compound & symmetry & case & method & remark & result \\
\hline
TiNa₂Cl₆ & Fm3̄m, #225 & - & DFT (r2SCAN) & doubtful: it includes the strain energy of another functional's geometry & formation energy -1.87 eV/atom \\
Ba2VNbO6 & P4/mmm & +1.5% uniaxial strain along [001], other dimensions held & DFT (PBEsol) & - & spin polarisation near the Fermi level 40.46 %; energy relative to the unstrained cell 2.187 meV/atom; uniaxial stress, positive in tension 4.018 GPa \\
GaAlIn₃Y₃N₈ & Cm, #8 & under uniaxial strain of +2.4% in the [001] direction, other dimensions fixed & DFT (LDA) & - & mean electron effective mass 0.17 m_e \\
VHfSSe₃ & P3m1, #156 & - & PBE+D3(BJ) & - & formation energy -1.06 eV/atom \\